First-principles data

At the r²SCAN level, orthorhombic Ta₆W (space group Cmmm) shows a shear modulus of 59 GPa and a Young's modulus of 162 GPa.

According to r²SCAN, orthorhombic Mo₂RuAl₄B₂ (space group Pmmm) has a volume of 12.3 Å³ per atom.